Computed values

When adsorbed SiHI2 on a CoSi(100) surface terminated by cobalt and silicon and already carrying 2.6 acetylacetonate ligands per square nanometer (1.56 nm² cell, acac: acetylacetonate) is calculated with rev-vdW-DF2, the shortest interfacial Si–Co bond, adsorbate Si to surface Co is 2.21 Å, the maximum I-Si bond length within the adsorbate is 2.60 Å and the intra-adsorbate Si–H bond length is 1.50 Å.